Simulation summary

Formula & Space group & Case & Method & Remark & Maximum PF/τ at room temperature [×10¹⁰ W/(m K² s)] & Maximum PF/τ at 600 K [×10¹⁰ W/(m K² s)] & Maximum PF/τ at 900 K [×10¹⁰ W/(m K² s)] \\
\hline
SnB₂S₄ & Cccm, orthorhombic & electrons & r²SCAN + SOC & - & 14 & 30 & 40 \\
Ag₂CuAsSe₄ & I4̄, tetragonal & electrons & r²SCAN + SOC & The undoped crystal's own electrons and holes change the coefficient by 10 μV/K or more up to 10¹⁹ per cm³ at 300 K, up to 10²⁰ at 600 K and up to 10²⁰ at 900 K, and the second set's often at heavier doping and lower temperature too. Those values hang on the gap, and on giving electrons and holes the same relaxation time. r2SCAN can close a real gap. HSE06 gives these bands a gap of 0.41 eV & 4.9 & 14 & 22 \\
Ba₅OSe₄ & I4, tetragonal & holes & r²SCAN + SOC & - & 14 & 30 & 41 \\
tin tantalum oxide Sn₂Ta₂O₇ & Fd3̄m, cubic & holes & HSE06 + SOC & The holes are so heavy that they may hop rather than move in bands, which the calculation assumes & 15 & 12 & 9.7 \\